- Sn2SeTe3, sheet: PW91 (remark: doubtful) ionisation energy 5.21 eV
- Cd5Zn5S2Te8 [Cm, No. 8], -1% biaxial strain parallel to (100): Stillinger-Weber (force field) E_strained − E_unstrained 1.743 meV per atom, average in-plane normal stress (+ tensile, − compressive) -0.968 GPa
- WAs2 [C2/m]: r²SCAN+rVV10 near-Fermi-level density of states (DOS, window half-width ≈ 0.2 eV) 0.353 states/eV per atom
- Ti2P4Te [P-6m2, No. 187]: LAK near-Fermi-level density of states (DOS, window half-width ≈ 0.2 eV) 0.422 states/eV per atom